Computed values

We ran r2SCAN+U on Sr₂MnSbO₆ [I4/m, no. 87] and found that its mean atomic volume is 12.5 Å³/atom.

When Ni₃₂Ge₈Si₈C [Pm, no. 6] (spin-unpolarized) is calculated with r²SCAN, the mean atomic volume is 11.4 Å³/atom.

We ran r²SCAN on Y₃Rh₂Cu₂Zn₄ [Immm, no. 71] and found that its mean atomic volume is 18.0 Å³/atom.

We ran r2SCAN+rVV10 on niobium oxydichloride [C2, no. 5] and found that its mean atomic volume is 20.1 Å³/atom.